Formula	Case	Method	Remark	Result
amorphous In2O3	In atom (bonded to 5 O at 2.07 to 2.30 Å), defect-free, quenched sample 3	HSE06 on r²SCAN geometries	such values missed their lab check, which had only other elements; a learned potential made the glass; the sign means little, as η is near 1	quadrupole coupling C_Q of ¹¹⁵In -243 MHz
InGaZnO4 (amorphous)	In atom (bonded to 5 O; to 6 O without the defect; 2.48 Å from the defect) at an O vacancy (charge +2; the missing O was bonded to 1 In, 1 Ga and 1 Zn; nearest metals Zn at 2.0 Å, Ga at 2.3 Å, In at 2.5 Å, Ga at 3.1 Å and Ga at 3.3 Å)	r²SCAN	such values missed their lab check, which had only other elements; a learned potential made the glass	quadrupole coupling C_Q of ¹¹⁵In 335 MHz; field-gradient asymmetry η 0.65
amorphous In-Ga-Zn oxide (In:Ga:Zn = 1:3:2)	In atom (neighbours O at 1.96, 2.08, 2.10 and 2.14 Å; nearest metal Ga at 3.14 Å; 2.45 Å from the defect) at an O vacancy (charge +2; the missing O was bonded to 1 In, 1 Ga and 2 Zn; nearest metals In at 2.4 Å, Zn at 2.5 Å, Zn at 2.8 Å, Ga at 3.0 Å and Ga at 3.3 Å)	r²SCAN	such values missed their lab check, which had only other elements; a learned potential made the glass	quadrupole coupling C_Q of ¹¹⁵In -298 MHz; field-gradient asymmetry η 0.46
a-In-Ga-O (cation ratio In:Ga = 1:5)	In atom (with a share of the trapped electrons; neighbours O at 2.11, 2.17, 2.28, 2.28 and 2.46 Å; nearest metal Ga at 2.81 Å; 2.15 Å from the defect) at an O vacancy (charge 0; the missing O was bonded to 1 In and 3 Ga; nearest metals Ga at 1.3 Å, In at 2.2 Å, Ga at 2.4 Å, Ga at 3.0 Å and In at 3.5 Å)	HSE06 on r²SCAN geometries	such values missed their lab check, which had only other elements; a learned potential made the glass	quadrupole coupling C_Q of ¹¹⁵In 266 MHz; field-gradient asymmetry η 0.51
amorphous mixed oxide of indium, gallium and zinc in the atomic proportions 3:1:2	In atom (bonded to 5 O at 2.04 to 2.18 Å), defect-free, melt-quenched sample 5	LAK on r²SCAN geometries	such values missed their lab check, which had only other elements; a learned potential made the glass	quadrupole coupling C_Q of ¹¹⁵In -186 MHz
amorphous mixed oxide of indium, gallium and zinc in the atomic proportions 5:1:3	In atom (bonded to 6 O; to 5 O without the defect; 2.69 Å from the defect) at interstitial H (charge +1; as a hydroxyl; nearest metals Zn at 2.3 Å, In at 2.6 Å, In at 2.7 Å, In at 2.8 Å and In at 2.9 Å)	LAK on r²SCAN geometries	such values missed their lab check, which had only other elements; a learned potential made the glass; the sign means little, as η is near 1	quadrupole coupling C_Q of ¹¹⁵In 221 MHz
amorphous mixed oxide of indium, gallium and zinc in the atomic proportions 3:1:1	In atom (bonded to 6 O; 3.84 Å from the defect) at interstitial H (charge -1; as H on metal; nearest metals Zn at 1.6 Å, Zn at 1.7 Å, In at 2.6 Å, In at 2.7 Å and In at 3.5 Å)	r²SCAN	such values missed their lab check, which had only other elements; a learned potential made the glass; usually not the lowest form at this charge; includes a lasting rearrangement of the glass	quadrupole coupling C_Q of ¹¹⁵In 172 MHz; field-gradient asymmetry η 0.83
a-In-Zn-O (cation ratio In:Zn = 1:5)	In atom (with a share of the trapped electrons; neighbours O at 2.10, 2.14, 2.17 and 2.18 Å; nearest metal Zn at 2.79 Å; 4.47 Å from the defect) at interstitial H (charge -1; as a hydroxyl; nearest metals Zn at 2.3 Å, Zn at 2.3 Å, In at 2.5 Å, Zn at 2.6 Å and Zn at 2.6 Å)	HSE06 on r²SCAN geometries	such values missed their lab check, which had only other elements; a learned potential made the glass; it may ionize in a larger cell; metals trap two of the electrons, and in HSE06 such forms are almost never as stable as charge +1; includes a lasting rearrangement of the glass; the sign means little, as η is near 1	quadrupole coupling C_Q of ¹¹⁵In 128 MHz; field-gradient asymmetry η 0.79
a-In-Ga-O (cation ratio In:Ga = 3:1)	In atom (bonded to 5 O; 3.87 Å from the defect) at interstitial H (charge -1; as a hydroxyl; nearest metals In at 2.7 Å, In at 2.7 Å, In at 2.7 Å, In at 2.8 Å and In at 2.9 Å)	HSE06 on r²SCAN geometries	such values missed their lab check, which had only other elements; a learned potential made the glass; it may ionize in a larger cell; metals trap two of the electrons, and in HSE06 such forms are almost never as stable as charge +1	quadrupole coupling C_Q of ¹¹⁵In -149 MHz
amorphous mixed oxide of indium, gallium and zinc in the atomic proportions 1:1:2	In atom (bonded to 6 O; 3.62 Å from the defect) at interstitial H (charge -1; as H on metal; nearest metals In at 1.8 Å, In at 2.0 Å, In at 2.9 Å, Zn at 3.0 Å and Zn at 3.0 Å)	LAK on r²SCAN geometries	such values missed their lab check, which had only other elements; a learned potential made the glass; usually not the lowest form at this charge; includes a lasting rearrangement of the glass; the sign means little, as η is near 1	quadrupole coupling C_Q of ¹¹⁵In -365 MHz
amorphous In-Ga-Zn oxide (In:Ga:Zn = 1:3:6)	In atom (bonded to 5 O at 2.04 to 2.25 Å), defect-free, quenched sample 4	r²SCAN	such values missed their lab check, which had only other elements; a learned potential made the glass	quadrupole coupling C_Q of ¹¹⁵In 242 MHz; field-gradient asymmetry η 0.70
amorphous mixed oxide of indium, gallium and zinc in the atomic proportions 2:1:1	In atom (bonded to 6 O; 3.03 Å from the defect) at interstitial H (charge -1; as a hydroxyl; nearest metals Zn at 2.5 Å, Ga at 2.8 Å, In at 2.8 Å, In at 3.0 Å and In at 3.0 Å)	HSE06 on r²SCAN geometries	such values missed their lab check, which had only other elements; a learned potential made the glass; it may ionize in a larger cell; metals trap two of the electrons, and in HSE06 such forms are almost never as stable as charge +1	quadrupole coupling C_Q of ¹¹⁵In 189 MHz